Relaxed structures from a DFT study of the aqueous cleavage of the Si-H bond of Si(SiH3)(OH)2-H (a cluster model of silicon) by F⁻ with NH4⁺; 3 further explicit waters, its parts already together

They can include metastable forms and fragments. Learned potentials proposed many of the starting structures.

The reactants' complex (1 F, 16 H, 1 N, 5 O and 2 Si atoms, singlet), relaxed in B3LYP-D4 in a continuum of water:
25
pbc="F F F"
O 1.034 0.88 -1.061
Si 1.098 -0.756 -1.313
O -0.323 -1.505 -0.922
Si 2.868 -1.667 -0.054
H 1.258 -0.918 -2.776
F -1.423 0.58 2.069
N -2.411 0.56 -0.385
O -1.018 2.476 -2.004
O 0.829 1.662 1.453
O -0.672 -1.864 1.691
H 1.006 1.192 -0.105
H -0.473 -1.725 0.043
H 2.879 -3.153 -0.133
H 4.178 -1.165 -0.551
H 2.736 -1.277 1.376
H -3.433 0.505 -0.436
H -1.988 -0.289 -0.788
H -0.882 3.374 -1.665
H -2.067 1.375 -0.933
H -0.204 1.98 -1.751
H -2.087 0.632 0.622
H 1.513 1.265 2.012
H -0.035 1.247 1.75
H -0.997 -0.945 1.918
H -1.388 -2.465 1.944

The products' complex (1 F, 16 H, 1 N, 5 O and 2 Si atoms, singlet), relaxed in B3LYP-D4 in a continuum of water:
25
pbc="F F F"
O -1.044 -0.136 0.861
Si -0.617 1.388 0.73
O 0.788 1.65 -0.093
Si -0.449 2.56 2.753
H 2.845 -0.245 2.332
F -1.771 2.196 -0.132
N 0.755 -2.017 0.327
O -2.406 -1.221 -1.13
O -0.724 -0.736 -3.205
O 1.554 -0.316 -1.824
H 0.014 -1.291 0.622
H -1.945 -0.78 -0.353
H 0.543 1.911 3.653
H -0.021 3.972 2.552
H -1.757 2.583 3.466
H 2.425 0.112 1.806
H 0.306 -2.89 0.035
H 1.4 -2.213 1.098
H 1.274 -1.607 -0.472
H -3.258 -0.767 -1.215
H -1.379 -0.932 -2.482
H -0.716 -1.529 -3.762
H 1.095 0.966 -0.743
H 0.772 -0.476 -2.418
H 2.317 -0.18 -2.405

An intermediate (1 F, 16 H, 1 N, 5 O and 2 Si atoms, singlet), relaxed in B3LYP-D4 in a continuum of water:
25
pbc="F F F"
O -0.279 0.992 2.512
Si -1.363 0.825 1.131
O -1.259 -0.876 1.144
Si 0.014 2.141 -0.258
H -2.553 1.391 1.824
F -2.441 0.681 -0.376
N 1.057 -1.37 -2.083
O -1.659 -0.745 -2.505
O 1.305 -1.761 0.659
O 2.314 0.256 2.287
H -0.624 0.627 3.342
H -1.817 -1.297 0.473
H 1.305 2.581 0.346
H -0.706 3.386 -0.66
H 0.357 1.439 -1.528
H 1.325 -2.221 -2.588
H 0.042 -1.163 -2.25
H 1.623 -0.587 -2.428
H 1.226 -1.499 -1.05
H -1.986 -0.225 -1.733
H -2.235 -1.522 -2.551
H 1.821 -1.087 1.16
H 0.371 -1.53 0.878
H 2.783 0.988 1.858
H 1.378 0.578 2.396
